PBEsol predicts that PbCdSSe (R3m, #160) (remark: without LO-TO splitting) has a maximum zone-center phonon frequency (no LO-TO splitting) of 203 cm⁻¹.
r2SCAN predicts that Rb2CdZrO4 (I-4) has an atomic volume of 20.0 Å³/atom.
r2SCAN predicts that Ca3S2Se (Immm, #71) has a directionally averaged hole effective mass (harmonic mean) of 0.535 m_e, a polycrystalline shear modulus in the Voigt-Reuss-Hill approximation of 40.46 GPa, a Hill-averaged Young's modulus of 98.45 GPa, a Poisson's ratio (Voigt–Reuss–Hill average) of 0.216 and an isotropic aggregate V_P of 6.094 km/s.
HSE06 gives SrCaZr2N4 (P4mm, #99) a D_calc of 4.629 g/cm³, a mean nearest-neighbor separation of 2.142 angstrom, a unit-cell parameter a of 3.997 angstrom, a cell length c of 8.224 angstrom and a mean distance between the zirconium site and the 5 closest atoms of 2.125 angstrom.
PET-OMat-S (machine-learned potential) gives Ag2HgSiTe4 (I-42m, #121) an elastic stiffness c44 of 18.89 GPa, a maximum zone-centre vibrational frequency of the computational cell of 325.1 cm⁻¹, a Poisson's ratio (Voigt–Reuss–Hill average) of 0.339, an isotropic aggregate V_P of 3.037 km/s, a polycrystalline transverse sound velocity of 1.498 km/s and an elastic-constant Debye temperature T_D of 156.9 K.
HSE06+D3(BJ) gives TlClBr2 (P1, #1) a m_e* of 0.40 m_e.
LDA predicts that Cd2AsI (I-42d, #122) has a formation enthalpy of -0.36 eV atom⁻¹.
PBEsol predicts that CdAl4As4S (R3m, #160) ((10-10) plane strained biaxially by -1%) has a lowest q = 0 optical phonon frequency ν_opt (minus sign if imaginary) of 38.20 cm⁻¹, a mean high-frequency relative permittivity of 8.833 and a n_avg (long-wavelength limit, mean over directions) of 2.972.
PBEsol gives Mg4RhAg (P4/mmm, #123) (at p = 4.5 GPa) a density of electronic states g(E) within roughly 0.2 eV on either side of the Fermi level of 0.280 states/eV per atom.
BLYP predicts that MnFe2Co3 (P4/mmm, #123) ((110) plane strained biaxially by -1.2%) has a magnetization M of 2.27 μB per atom.
HSE06 gives ordered Ba2Se0.5S2.5 (Cm, #8) (remark: doubtful: it includes the strain energy of another functional's geometry) a mixing energy relative to Ba2Se3 and Ba2S3 in the Cmc21 structure of 5.871 meV atom⁻¹.
HISS predicts that ordered Cd0.4Hg0.6Se (R3m, #160) has an atomic volume of 28.7 Å³/atom.